Simulation summary

formula & space group & system & theory & remark & result \\
\hline
tantalum metal & Im-3m & free-standing (111) slab, 1.15 nm thick,, 12-layer slab at 300 K, current in the [1-21] direction & PBEsol on rescaled r²SCAN geometries & not checked against measurements; functionals differ widely on its moments & ballistic conductance normalised to width 8.96 G₀/nm; Sharvin conductance per unit area 0.610 ×10¹⁵ S/m²; conductance per unit cross section relative to bulk in the ballistic limit 0.338; conductivity relative to bulk at the same constant relaxation time 0.117 \\
elemental silver & Fm-3m & free-standing (110) slab, 3.05 nm thick,, 21-layer slab at 300 K, current in the [1-10] direction & RPBE on rescaled r²SCAN geometries & not checked against measurements & ballistic conductance normalised to width 34.3 G₀/nm; Sharvin conductance per unit area 0.851 ×10¹⁵ S/m²; conductance per unit cross section relative to bulk in the ballistic limit 0.983; conductivity relative to bulk at the same constant relaxation time 0.950 \\
MoSi2 & I4/mmm & free-standing 0.59 nm thick (101) film, 6 atomic layers, both faces Si-terminated and cut 0.99 Å above the next Mo layer, with 7.4 H atoms/nm² adsorbed in an ordered layer on the top face, 300 K, current along [1-1-1] & r²SCAN & not checked against measurements & conductance per unit width in the ballistic limit (Fermi energy shifted by -0.2 eV) 2.16 G₀/nm; conductance per unit width in the ballistic limit (Fermi energy shifted by -0.1 eV) 2.59 G₀/nm; conductance per unit width in the ballistic limit (Fermi energy shifted by +0.1 eV) 2.92 G₀/nm; conductance per unit width in the ballistic limit (Fermi energy shifted by +0.2 eV) 2.64 G₀/nm \\
molybdenum phosphide & P-6m2 & free-standing (10-10) slab, 0.84 nm thick,, 6-atomic-layer slab with inequivalent surfaces, ordered Cl overlayer adsorbed on the P-terminated top at a coverage of 9.7 atoms nm⁻², current in the [1-210] direction at 300 K & r²SCAN & not checked against measurements; the adsorbed atoms are so close that they probably repel and overlap & conductance per unit width in the ballistic limit (Fermi energy shifted by -0.2 eV) 6.28 G₀/nm; conductance per unit width in the ballistic limit (Fermi energy shifted by -0.1 eV) 6.38 G₀/nm; conductance per unit width in the ballistic limit (Fermi energy shifted by +0.1 eV) 7.73 G₀/nm; conductance per unit width in the ballistic limit (Fermi energy shifted by +0.2 eV) 6.87 G₀/nm \\
iridium & Fm-3m & free-standing (100) slab, 1.16 nm thick,, 6-atomic-layer slab, ordered O adsorption on the top side at a coverage of 6.7 × 10¹⁴ atoms/cm², conduction along [001] at 300 K & RPBE on rescaled r²SCAN geometries & not checked against measurements & conductance per unit width in the ballistic limit (Fermi energy shifted by -0.2 eV) 19.8 G₀/nm; conductance per unit width in the ballistic limit (Fermi energy shifted by -0.1 eV) 19.4 G₀/nm; conductance per unit width in the ballistic limit (Fermi energy shifted by +0.1 eV) 20.3 G₀/nm; conductance per unit width in the ballistic limit (Fermi energy shifted by +0.2 eV) 20.2 G₀/nm \\
molybdenum & Im-3m & free-standing (110) slab, 1.34 nm thick,, 6-layer slab at 300 K, current in the [1-1-1] direction & RPBE on rescaled r²SCAN geometries & not checked against measurements & conductance per unit width in the ballistic limit (Fermi energy shifted by -0.2 eV) 22.2 G₀/nm; conductance per unit width in the ballistic limit (Fermi energy shifted by -0.1 eV) 22.5 G₀/nm; conductance per unit width in the ballistic limit (Fermi energy shifted by +0.1 eV) 25.3 G₀/nm; conductance per unit width in the ballistic limit (Fermi energy shifted by +0.2 eV) 27.1 G₀/nm \\
tungsten disilicide & I4/mmm & free-standing (101) slab, 0.59 nm thick,, 6-atomic-layer slab, both surfaces Si-terminated, unrelaxed spacing of 0.99 Å to the subsurface W layer, T = 300 K, transport along [010] & PBEsol on rescaled r²SCAN geometries & not checked against measurements & ballistic conductance normalised to width 6.81 G₀/nm; Sharvin conductance per unit area 0.888 ×10¹⁵ S/m²; conductance per unit cross section relative to bulk in the ballistic limit 6.54; conductivity relative to bulk at the same constant relaxation time 3.43 \\
copper & Fm-3m & free-standing (100) slab, 1.07 nm thick,, 6-atomic-layer slab, ordered O adsorption on the top side at a coverage of 7.8 × 10¹⁴ atoms/cm², conduction along [011] at 300 K & r²SCAN & not checked against measurements & ballistic conductance normalised to width 12.5 G₀/nm; Sharvin conductance per unit area 0.901 ×10¹⁵ S/m²; conductance per unit cross section relative to bulk in the ballistic limit 0.767; conductivity relative to bulk at the same constant relaxation time 0.604; ballistic conductance normalized to the clean-film value in the same crystallographic direction 0.791 \\
AlPt & P2$_1$3 & free-standing (100) slab, 1.22 nm thick,, 10 atomic planes, Al/Pt-terminated top and bottom, each cut 0.92 Å above the next Al/Pt plane, 300 K, J ∥ lower-σ in-plane <100> axis & r²SCAN & not checked against measurements & ballistic conductance normalised to width 4.91 G₀/nm; Sharvin conductance per unit area 0.312 ×10¹⁵ S/m²; conductance per unit cross section relative to bulk in the ballistic limit 1.54; conductivity relative to bulk at the same constant relaxation time 1.51 \\
Al3Sc & Pm-3m & free-standing 3.06 nm thick (100) film, 15 atomic layers, both faces Al-terminated, 300 K, current along [010] & RPBE on rescaled r²SCAN geometries & not checked against measurements & conductance per unit width in the ballistic limit (Fermi energy shifted by -0.2 eV) 20.9 G₀/nm; conductance per unit width in the ballistic limit (Fermi energy shifted by -0.1 eV) 20.3 G₀/nm; conductance per unit width in the ballistic limit (Fermi energy shifted by +0.1 eV) 19.8 G₀/nm; conductance per unit width in the ballistic limit (Fermi energy shifted by +0.2 eV) 19.5 G₀/nm \\
niobium metal & Im-3m & free-standing (110) slab, 3.05 nm thick,, 13-layer slab at 300 K, current in the [1-1-1] direction & PBEsol + non-self-consistent spin-orbit coupling on rescaled r²SCAN geometries & not checked against measurements & conductance per unit width in the ballistic limit (Fermi energy shifted by -0.2 eV) 63.5 G₀/nm; conductance per unit width in the ballistic limit (Fermi energy shifted by -0.1 eV) 63.0 G₀/nm; conductance per unit width in the ballistic limit (Fermi energy shifted by +0.1 eV) 54.8 G₀/nm; conductance per unit width in the ballistic limit (Fermi energy shifted by +0.2 eV) 51.1 G₀/nm \\
nickel monoaluminide & Pm-3m & free-standing (100) slab, 0.72 nm thick,, thickness 5 atomic layers, two Al-terminated surfaces, plus an ordered top-side Cl adlayer, areal density 6.1 at./nm², T = 300 K, I ∥ [010] & r²SCAN & not checked against measurements & conductance per unit width in the ballistic limit (Fermi energy shifted by -0.2 eV) 8.67 G₀/nm; conductance per unit width in the ballistic limit (Fermi energy shifted by -0.1 eV) 7.71 G₀/nm; conductance per unit width in the ballistic limit (Fermi energy shifted by +0.1 eV) 8.06 G₀/nm; conductance per unit width in the ballistic limit (Fermi energy shifted by +0.2 eV) 8.58 G₀/nm \\